Simulation summary

1. monoclinic hafnia, titanium on the hafnium site next to lutetium on the hafnium site, charge +1, spin 1, about C1 symmetry: DD-PBE0 on HSE06 geometries net spin on all the Hf atoms -0.06 electrons, net spin on all the Lu atoms 0.00 electrons, net spin on all the O atoms 2.10 electrons, net spin on all the Ti atoms -0.04 electrons
2. ordered Hf0.5Zr0.5O2 (No. 7), sulfur on the oxygen site, polar orthorhombic phase, Hf and Zr in alternate (001) planes, charge -1, spin 1/2, on the O site with 1 Hf and 2 Zr at a mean 2.11 Å, about C1 symmetry: PBEsol on HSE06 geometries net spin on all the Hf atoms 0.12 electrons, net spin on all the O atoms 0.30 electrons, net spin on all the S atoms 0.01 electrons, net spin on all the Zr atoms 0.57 electrons
3. zircon-type hafnium silicate, oxygen-site vacancy next to lanthanum on the hafnium site, charge +2, spin 1/2, about C1 symmetry: hybrid DFT (HSE06) (remark: the defect's images may have set the spin's place) net spin on all the Hf atoms -0.02 electrons, net spin on all the La atoms 0.00 electrons, net spin on all the O atoms 1.03 electrons, net spin on all the Si atoms -0.01 electrons